We ran r2SCAN meta-GGA on Ni5CuGa3 (P6_3/mcm) and found that its energy width ΔE of the hyperbolic window is 0.00 eV and its absorptive part ε2 of the interband dielectric function averaged from 800 to 2500 nm is 36.
When La6AsSe3S2 (C2/m) is calculated with r2SCAN+rVV10, the energy width ΔE of the hyperbolic window is 0.00 eV and the absorptive part ε2 of the interband dielectric function averaged from 800 to 2500 nm is 12.
We ran r2SCAN meta-GGA on ScAl2Ge (P4/mmm) and found that its energy width ΔE of the hyperbolic window is 0.00 eV and its absorptive part ε2 of the interband dielectric function averaged from 800 to 2500 nm is 56.
We ran r2SCAN meta-GGA on Pt2AuZn5 (I4/mmm) and found that its energy width ΔE of the hyperbolic window is 0.00 eV and its absorptive part ε2 of the interband dielectric function averaged from 800 to 2500 nm is 36.
We ran r2SCAN meta-GGA on NiIrSn2 (Pnnm) and found that its energy width ΔE of the hyperbolic window is 0.00 eV and its absorptive part ε2 of the interband dielectric function averaged from 800 to 2500 nm is 32.
We ran r2SCAN+rVV10 on Mg3In4Bi5 (C2/m) and found that its energy width ΔE of the hyperbolic window is 0.00 eV and its absorptive part ε2 of the interband dielectric function averaged from 800 to 2500 nm is 54.
We ran r2SCAN meta-GGA on SrAgZn3 (Cmcm) and found that its energy width ΔE of the hyperbolic window is 0.00 eV and its absorptive part ε2 of the interband dielectric function averaged from 800 to 2500 nm is 48.
We ran r2SCAN meta-GGA on ScPd2Ga2Sn (P-3m1) and found that its energy width ΔE of the hyperbolic window is 0.00 eV and its absorptive part ε2 of the interband dielectric function averaged from 800 to 2500 nm is 38.